First-principles data

Q: What does r²SCAN+rVV10 give for a rearranged form of α-cristobalite SiO2(101) with NH2, after replacing 3.7 NH2 per nm² by Cl (1.63 nm² cell) (remark: from a provisional projection; the surface is metastable, as it has a lower form)?
A: The Cl-Si ICOHP (avg.), added Cl attached to 1 Si is -8.15 eV and the ⟨ICOBI⟩(Cl–Si), added Cl, CN_Si = 1 is 0.90.